1. ScIn2Al2GaN6 (Cm, no. 8): rev-vdW-DF2 (remark: doubtful: it includes the strain energy of another functional's geometry) ΔE_mix vs. Cm ScIn2Ga3N6 and Cm ScIn2Al3N6 -5.106 meV per atom